CaCr3Mn4O12 (#204); r2SCAN; maximum site-projected spin moment: 3.550 μ_B